Q: What does r2SCAN give for a neutral Zr vacancy defect (VZr) in ZrAu6Ag in C2/m (32-atom cell)?
A: The mean radial displacement of the defect's first coordination shell (positive outward) is -0.047 Å and the largest host-atom relaxation distance is 0.073 Å.

Q: What does PBEsol give for a neutral P-on-As antisite (site 2 of 3) in Ga5Al2PAs6 in I-4m2 (28-atom cell)?
A: The mean radial displacement of the defect's first coordination shell (positive outward) is -0.062 Å and the largest host-atom relaxation distance is 0.063 Å.